Computed values

With HSE06 ΔSCF, we obtain for an O atom (bonded to 3 Ga at 1.83 to 1.93 Å; 5.0 Å from the defect's centre; 5.7 Å into the β-Ga2O3 from the interface) at an O vacancy with added 2 H (charge +2; 2.4 Å into the β-Ga2O3 from the interface) in a stack of β-Ga2O3(-201) capped with amorphous Al2O3 (remark: atoms' shifts narrowly missed their lab check; one small model of the interface; the glass has partly ordered) a ΔE_B(O 1s) relative to the same atom in the defect-free system of 0.47 eV. Calculations on the Ca–vacancy complex (Ca_Al–v_O) in alpha-Al2O3 [R-3c, #167] (charge +1, atom: O with 3 Al at 1.82 to 1.90 Å and 1 Ca at 2.49 Å, 2.5 Å from the defect) with PBEsol ΔSCF on r²SCAN geometries (remark: such values missed their lab check) yield an O 1s core-electron binding energy shift (ΔCEBE) relative to the pristine lattice of -0.46 eV. With LAK ΔSCF on r²SCAN geometries, we obtain for an O atom (neighbours Ga at 1.85 Å (which has 4 O), Ga at 1.92 Å (5 O), Ga at 1.95 Å (5 O)) in amorphous Ga2O3 (defect-free, quenched sample 8) (remark: not checked against measurements; a learned potential made the glass) a XPS chemical shift ΔE_b of the O 1s level relative to its mean in the defect-free film of -0.18 eV. Calculations on an O atom (in C5H7O2; bonded to C, and to 2 Y of the surface) of reacted acetylacetone (enol) (split into C5H7O2 (on Y) and H (on O)) on bixbyite Y2O3 exposing an adsorbate-free (111) plane (coverage 0.52 per nm²) with r²SCAN ΔSCF on r²SCAN+rVV10 geometries (remark: not checked against measurements; other products may be lower) yield an O 1s XPS chemical shift from O bound to C in gas-phase acetylacetone (Hacac) of -0.61 eV, an initial-state part of the O 1s shift (relative to O bonded to C in gaseous Hacac) of 0.76 eV and a ΔBE_fs(O 1s) relative to O bonded to C in gas-phase Hacac of -1.37 eV. Calculations on F on S's site next to O on S's site in 2H-MoS2 [P63/mmc] (2H polytype, at the measured lattice, charge -1, atom: O with 3 Mo at 1.99 to 2.06 Å and 1 F at 2.55 Å, part of the defect) with r²SCAN ΔSCF (remark: such values missed their lab check) yield an O 1s core-level binding energy shift relative to substitutional O on the S site in charge state 0 of -0.28 eV, an initial-state term of ΔE_B(O 1s) (reference: O on the S site, defect charge 0) of -0.38 eV and a final-state contribution to the O 1s core-level shift relative to O on the S site in charge state 0 of 0.10 eV. With HSE06 ΔSCF on r²SCAN geometries, we obtain for an O atom (neighbours Ga at 1.84 Å (which has 4 O), Zn at 1.93 Å (4 O), In at 2.21 Å (6 O); 3.0 Å from the defect) at an O vacancy (charge +2; the missing O was bonded to 1 Ga and 3 Zn; nearest metals Zn at 2.0 Å, Zn at 2.0 Å, Ga at 2.2 Å, Zn at 2.8 Å and Ga at 3.0 Å) in amorphous multicomponent oxide with In, Ga and Zn cations in a mole ratio of 1:3:6 (remark: not checked against measurements; a learned potential made the glass; includes a lasting rearrangement of the glass; without the cell's charged background, about 0.2 eV higher per unit of positive charge) a XPS chemical shift ΔE_b of the O 1s level relative to its mean in the defect-free film of -0.44 eV. Calculations on an O atom (bonded to 3 Al at 1.77 to 1.83 Å; 2.3 Å from the defect's centre; 3.7 Å into the amorphous Al2O3 from the interface) at an O vacancy (charge 0; 3.1 Å into the amorphous Al2O3 from the interface) in a stack of a-HfO2-coated a-Al2O3 with r²SCAN ΔSCF on HSE06 geometries (remark: atoms' shifts narrowly missed their lab check; one small model of the interface) yield a ΔE_B(O 1s) referenced to the average line position inside the a-Al2O3 layer without the defect of 0.12 eV. Calculations on an O atom (bonded to 2 Si at 1.62 to 1.64 Å with an angle of 140°; 2.6 Å from the defect's centre; 5.1 Å into the amorphous SiO2 from the other interface) at an O vacancy (charge 0; 5.6 Å into the amorphous SiO2 from the interface) in a stack of SiO2 on Si(111) with PBEsol ΔSCF on HSE06 geometries (remark: atoms' shifts narrowly missed their lab check; one small model of the interface) yield a ΔE_B(O 1s) referenced to the average line position inside the a-SiO2 layer without the defect of -0.56 eV, an oxygen 1s chemical shift excluding final-state screening, referred to the average photoemission line inside the amorphous SiO2 film without the defect of -0.17 eV and a final-state term in ΔE_B(O 1s), taking the interior mean of the defect-free amorphous SiO2 as zero of -0.39 eV. Calculations on an O atom (bonded to 3 Al at 1.71 to 1.89 Å; 1.8 Å into the amorphous Al2O3 from the interface) in a stack of Al2O3/Ga-terminated GaSb(001) with r²SCAN ΔSCF on HSE06 geometries (remark: atoms' shifts narrowly missed their lab check; one small model of the interface) yield an E_B − ⟨E_B⟩ for O 1s (average taken inside the amorphous Al2O3) of -0.98 eV. With r²SCAN ΔSCF on r²SCAN+rVV10 geometries, we obtain for an O atom (bonded to C, and to Ti of the surface) of intact adsorbed EtCOOH on OH-terminated anatase TiO2(001) (4.7 terminal OH nm⁻²) (coverage 0.78 per nm²) (remark: not checked against measurements; the real surface's full reconstruction is left out) a ΔE_B(O 1s) relative to gaseous CH3CH2COOH, O bonded to C of -0.30 eV, an initial-state part of the O 1s shift (relative to O bonded to C in gaseous EtCOOH) of 1.55 eV and a final-state (screening) part of the O 1s shift (relative to O bonded to C in gaseous EtCOOH) of -1.85 eV. Calculations on an O atom (of a hydroxyl; neighbours Ga at 1.86 Å (which has 4 O), Ga at 2.00 Å (5 O); H at 0.979 Å; 0.98 Å from the defect) at interstitial H (charge -1; as a hydroxyl; nearest metals Ga at 2.4 Å, Ga at 2.6 Å, Ga at 2.9 Å, Zn at 3.0 Å and Ga at 3.1 Å) in amorphous Ga-Zn oxide (Ga:Zn = 2:1) with HSE06 ΔSCF on r²SCAN geometries (remark: a learned potential made the glass; metals trap two of the electrons; without the cell's charged background, about 0.2 eV higher per unit of positive charge) yield a XPS chemical shift ΔE_b of the O 1s level relative to its mean in the defect-free film of 1.64 eV. Calculations on an O atom (neighbours Zn at 1.92 Å (which has 4 O), Zn at 1.96 Å (3 O), In at 2.12 Å (5 O), Zn at 2.27 Å (3 O); 2.71 Å from the defect) at interstitial H (charge -1; as H on metal; nearest metals Zn at 1.6 Å, Zn at 1.7 Å, In at 3.0 Å, Zn at 3.0 Å and In at 3.1 Å) in amorphous In-Zn-O with In:Zn = 1:3 with r²SCAN ΔSCF (remark: not checked against measurements; a learned potential made the glass; the structure isn't a minimum in HSE06; usually not the lowest form at this charge; without the cell's charged background, about 0.2 eV higher per unit of positive charge) yield a XPS chemical shift ΔE_b of the O 1s level relative to its mean in the defect-free film of -0.33 eV. With r²SCAN ΔSCF on HSE06 geometries, we obtain for an O atom (bonded to 3 Al at 1.72 to 1.88 Å and 1 Zn at 2.08 Å; 2.4 Å from the defect's centre; 2.0 Å into the amorphous Al2O3 from the interface) at an O vacancy (charge +2; 0.1 Å into the amorphous Al2O3 from the interface) in a stack of a-Al2O3-coated a-InGaZn4O7 (remark: atoms' shifts narrowly missed their lab check; one small model of the interface; includes a wider rearrangement of the stack) a ΔE_B(O 1s) referenced to the average line position inside the a-Al2O3 layer without the defect of 0.82 eV. Calculations on an O atom (bonded to C and Si; one of 3 alike) of intact adsorbed Si(OEt)4 on bare Cu(111) (coverage 0.67 per nm²) with PBEsol ΔSCF on r²SCAN+rVV10 geometries (remark: not checked against measurements) yield a core-level O 1s binding-energy shift (relative to O bonded to C and Si in gaseous Si(OEt)4, after adding the adsorbate-free surface's work function) of -0.08 eV. With PBEsol ΔSCF on r²SCAN+rVV10 geometries, we obtain for an O atom (bonded to C, and to Si of the surface) of intact adsorbed acetylacetone (enol) on bare Si0.5Ge0.5(100) slab with surface dimers buckled in a p(2 × 2) pattern (coverage 0.82 per nm²) (remark: not checked against measurements; one random arrangement of the alloy) an O 1s XPS chemical shift from O bound to C in gas-phase acetylacetone (Hacac) of -0.46 eV. With r²SCAN ΔSCF, we obtain for the Y–vacancy complex (Y_Sn–v_Sn) in alpha-SnO (charge -1, atom: O with 2 Sn at 2.12 to 2.25 Å, 1 Y at 2.18 Å and 1 O at 2.62 Å, part of the defect) (remark: such values missed their lab check) an O 1s core-electron binding energy shift (ΔCEBE) relative to the pristine lattice of -0.81 eV, an O 1s BE shift due to initial-state effects, relative to the perfect lattice of -0.90 eV and a final-state relaxation contribution to the O 1s BE shift from the perfect-lattice value of 0.09 eV. With HSE06 ΔSCF, we obtain for an O atom (bonded to 1 Al at 1.76 Å, 1 Ga at 1.81 Å and 1 Zn at 2.04 Å; 4.7 Å from the defect's centre; 0.1 Å into the amorphous InGaZnO4 from the interface) at an O vacancy (charge 0; 0.2 Å into the amorphous InGaZnO4 from the interface) in a stack of a-Al2O3-coated a-InGaZnO4 (remark: atoms' shifts narrowly missed their lab check; one small model of the interface) a ΔE_B(O 1s) relative to the same atom in the defect-free system of -0.06 eV. Calculations on an O atom (bonded to 2 Hf at 2.00 to 2.07 Å and 1 Mo at 2.20 Å; 2.8 Å from the defect's centre; 2.0 Å into the monoclinic HfO2(010) from the electrode's outer plane) at Si on Mo's site (0.4 Å into the electrode from the electrode's outer plane) in a stack of monoclinic HfO2(010) between Mo(110) electrodes with 5.6 more O per nm² with r²SCAN ΔSCF (remark: atoms' shifts narrowly missed their lab check; one small model of the interface; includes a wider rearrangement of the stack; the shift's zero is unsure by a few tenths of an eV) yield an O 1s binding energy shift referenced to the average in defect-free monoclinic HfO2(010) at 3–5.5 Å from the metal of -0.97 eV. With r²SCAN ΔSCF, we obtain for the F–H complex (F_O–H_i) in rhombohedral LaAlO3 (charge 0, atom: O with 2 Al at 1.87 to 1.94 Å and 4 La at 2.34 to 3.15 Å, 2.1 Å from the defect) (remark: such values missed their lab check) an O 1s core-electron binding energy shift (ΔCEBE) relative to the pristine lattice of -0.41 eV, an O 1s BE shift due to initial-state effects, relative to the perfect lattice of -0.33 eV and a final-state relaxation contribution to the O 1s BE shift from the perfect-lattice value of -0.08 eV. Calculations on an O atom (bonded to 1 C at 1.49 Å and 2 Al at 1.75 to 2.17 Å; 2.1 Å from the defect's centre; 0.6 Å into the amorphous Al2O3 from the interface at the C face (000-1) of 4H-SiC) at an O vacancy (charge +2; 1.8 Å into the amorphous Al2O3 from the interface at the C face (000-1) of 4H-SiC) in a stack of heterostructure of Al2O3 on 4H-SiC with (0001) substrate orientation with r²SCAN ΔSCF on HSE06 geometries (remark: atoms' shifts narrowly missed their lab check; one small model of the interface; includes a wider rearrangement of the stack; atoms move off their sites) yield a ΔE_B(O 1s) relative to the same atom in the defect-free system of 1.39 eV. With HSE06 ΔSCF, we obtain for an O atom (bonded to 4 Hf at 2.09 to 2.51 Å; 4.2 Å from the defect's centre; 3.6 Å into the amorphous HfO2 from the SiO2/HfO2 interface nearest the channel's upper face) at an O vacancy (charge +2; 4.5 Å into the amorphous HfO2 from the SiO2/HfO2 interface nearest the channel's upper face) in a stack of HfO2/SiO2 gate stack on Si(001) (remark: atoms' shifts narrowly missed their lab check; one small model of the interface; includes a wider rearrangement of the stack; a final state kept from drawing electrons into an empty level; includes this model's interface dipole) an O 1s core-electron binding energy (CEBE) minus its mean inside the amorphous SiO2 on the channel's top face without the defect of -0.92 eV. Calculations on an O atom (bonded to 1 H at 0.97 Å, 2 Zn at 1.97 to 2.00 Å and 1 In at 2.44 Å; bonded to the added H; 1.1 Å into the amorphous InGaZnO4 from the interface) at an O vacancy with added H (charge +3; 0.3 Å into the amorphous InGaZnO4 from the interface) in a stack of a-SiO2/a-InGaZnO4 stack (model 2) with HSE06 ΔSCF (remark: atoms' shifts narrowly missed their lab check; one small model of the interface; includes a wider rearrangement of the stack; atoms move off their sites; the passivant doesn't stay bonded at the defect) yield a ΔE_B(O 1s) referenced to the average line position inside the a-InGaZnO4 layer without the defect of 3.05 eV. Calculations on an O atom (neighbours Ga at 1.83 Å (which has 4 O), Ga at 1.85 Å (4 O), Zn at 2.01 Å (3 O); 3.2 Å from the defect) at an O vacancy holding one H (charge +1; as H on metal; the missing O was bonded to 2 Ga and 1 Zn; nearest metals Ga at 1.6 Å, Ga at 2.0 Å, Zn at 2.5 Å, Zn at 3.1 Å and Zn at 3.3 Å) in amorphous Ga-Zn-O with Ga:Zn = 1:1 with HSE06 ΔSCF on r²SCAN geometries (remark: not checked against measurements; a learned potential made the glass; without the cell's charged background, about 0.2 eV higher per unit of positive charge) yield a XPS chemical shift ΔE_b of the O 1s level relative to its mean in the defect-free film of 0.64 eV. Calculations on an O atom (neighbours In at 2.08 Å (which has 4 O), In at 2.09 Å (5 O), In at 2.13 Å (3 O); 2.43 Å from the defect) at an O vacancy (charge 0; the missing O was bonded to 2 In and 1 Ga; nearest metals In at 1.5 Å, Ga at 1.7 Å, Zn at 2.5 Å, In at 2.7 Å and Ga at 3.0 Å) in InGaZnO4 in a low-density amorphous state at 4.75 g/cm³ with r²SCAN ΔSCF (remark: not checked against measurements; a learned potential made the glass; includes a lasting rearrangement of the glass) yield a XPS chemical shift ΔE_b of the O 1s level relative to its mean in the defect-free film of -0.14 eV.